DFT results

With r²SCAN, we obtain for In2N4W (Pnma) a V/N of 13.8 Å³ per atom.

With r²SCAN, we obtain for Al5MnNb2 (P-4m2) a V/N of 15.9 Å³ per atom.